First-principles data

DFT-PBEsol run on AlZr2 (P-62m) finished: lowest optical phonon at the zone centre (negative if imaginary) = 125.2 cm⁻¹
DFT-r2SCAN run on K2Li2S4Ti (C222) (remark: doubtful) finished: electron effective mass = 1.86 m_e